DFT results

Calculations on In3GaAs3Sb (Amm2) with HSE06 hybrid DFT yield a lowest zone-center optical phonon frequency (negative if imaginary) of 44.69 1/cm.
Calculations on In2S2Se (R-3m) with PET-MAD-S 1.6+D3(BJ) (machine-learned potential) yield a lowest zone-center optical phonon frequency (negative if imaginary) of -51.14 1/cm.
Calculations on Pd5Ag4 (I4/mmm) with EAM (force field) yield a lowest zone-center optical phonon frequency (negative if imaginary) of 89.94 1/cm.
With r2SCAN+D3(BJ), we obtain for C10H6Cl2N2S2 (P-1) (at 4 GPa) a lowest zone-center optical phonon frequency (negative if imaginary) of 76.31 1/cm.
Calculations on NaScTa2O6 (Fm-3m) with MACE-MPA-0 (machine-learned potential) yield a lowest zone-center optical phonon frequency (negative if imaginary) of -269.7 1/cm.
Calculations on La3O (P6322) with DFT (PBEsol) yield a lowest zone-center optical phonon frequency (negative if imaginary) of 38.95 1/cm.
Calculations on PbBe3S3Se (Pmm2) with PET-OMat-S (machine-learned potential) yield a lowest zone-center optical phonon frequency (negative if imaginary) of 40.62 1/cm.
Calculations on Al4NP2As (P3m1) with GFN1-xTB (tight binding) yield a lowest zone-center optical phonon frequency (negative if imaginary) of 23.76 1/cm.
With MACE-MPA-0 (machine-learned potential), we obtain for a two-dimensional crystal of As5P (biaxial strain ε∥ = +0.75%) a lowest zone-center optical phonon frequency (negative if imaginary) of 24.79 1/cm.
With SevenNet-0 (machine-learned potential), we obtain for CaCu3Si2 (C2/m) a lowest zone-center optical phonon frequency (negative if imaginary) of 65.07 1/cm.
With HSE06 hybrid DFT, we obtain for Sc5Co4Si (P4/mmm) a lowest zone-center optical phonon frequency (negative if imaginary) of 80.56 1/cm.
Calculations on SrSi6 (P4/mmm) with DFT (PBEsol) yield a lowest zone-center optical phonon frequency (negative if imaginary) of -168.5 1/cm.
Calculations on FeAlO4 (I41md) with CHGNet 0.3.0 (machine-learned potential) yield a lowest zone-center optical phonon frequency (negative if imaginary) of 118.1 1/cm.
With r2SCAN meta-GGA, we obtain for CeCu2Si2 (I4/mmm) (at 8 GPa) a lowest zone-center optical phonon frequency (negative if imaginary) of 97.29 1/cm.
Calculations on Zr6O2N (P-31m) with SevenNet-0 (machine-learned potential) yield a lowest zone-center optical phonon frequency (negative if imaginary) of 112.6 1/cm.
Calculations on ZrWSe4 (P2/m) with rVV10 yield a lowest zone-center optical phonon frequency (negative if imaginary) of 63.67 1/cm.
With DFT (PBEsol), we obtain for ordered Al0.6Ga0.4N (I-4m2) a lowest zone-center optical phonon frequency (negative if imaginary) of 154.1 1/cm.
Calculations on Cs2BaZn2Te4 (C2/m) with BEEF-vdW yield a lowest zone-center optical phonon frequency (negative if imaginary) of 35.36 1/cm.
With PET-MAD-S 1.6+D3(BJ) (machine-learned potential), we obtain for C34H20F4O2 (P-1) (at 6 GPa) a lowest zone-center optical phonon frequency (negative if imaginary) of 77.02 1/cm.
Calculations on C5H6O2 (P21/c) with HSE06+D3(BJ) (remark: doubtful: the cell isn't fully relaxed) yield a lowest zone-center optical phonon frequency (negative if imaginary) of 22.69 1/cm.
Calculations on Nb7C2N5 (Immm) (Immm chemical order, 48% hetero-pairs) with MACE-MPA-0 (machine-learned potential) yield a lowest zone-center optical phonon frequency (negative if imaginary) of -47.51 1/cm.
With SevenNet-l3i5 (machine-learned potential), we obtain for MgGa2SnN4 (Pmm2) a lowest zone-center optical phonon frequency (negative if imaginary) of 125.2 1/cm.
Calculations on Ni2RhAl5 (P2) with SevenNet-l3i5 (machine-learned potential) yield a lowest zone-center optical phonon frequency (negative if imaginary) of 53.02 1/cm.
Calculations on UPd4Al (F-43m) with DFT (PBEsol) yield a lowest zone-center optical phonon frequency (negative if imaginary) of -93.77 1/cm.